Calculated properties

Ruddlesden-Popper phase Sr$_3$Ti$_2$O$_7$, coherent (001) epilayer on SrRuO$_3$ substrate, SG I4/mmm
functional: PBEsol
remark: not checked against measurements
lowest zone-center optical phonon frequency of the 24-atom cell without LO-TO splitting: 43 1/cm
frequency of the highest zone-center optical mode (24 atoms per cell, no LO/TO splitting): 806 1/cm

TiO$_2$ in the rutile structure, (110) film clamped to the lattice of RhO2, space group Cmm2
functional: PBEsol
remark: not checked against measurements
lowest zone-center optical phonon frequency of the 24-atom cell without LO-TO splitting: 47 1/cm
frequency of the highest zone-center optical mode (24 atoms per cell, no LO/TO splitting): 826 1/cm

perovskite-structured BaSnO$_3$, R$\bar{3}$c film in (111) orientation, strained +2% along both in-plane directions
functional: PBEsol
remark: not checked against measurements; functionals give different space groups
lowest zone-center optical phonon frequency of the 20-atom cell without LO-TO splitting: 67 1/cm
frequency of the highest zone-center optical mode (20 atoms per cell, no LO/TO splitting): 691 1/cm

rutile TiO2 with 2 Sc for Ti and 1 O vacancy in 12 formula units, lowest arrangement found, stress-free, space group Pm
functional: PBEsol
remark: not checked against measurements; the rutile cell can't hold a distortion that may lower it
lowest zone-center optical phonon frequency of the 35-atom cell without LO-TO splitting: 82 1/cm
frequency of the highest zone-center optical mode (35 atoms per cell, no LO/TO splitting): 827 1/cm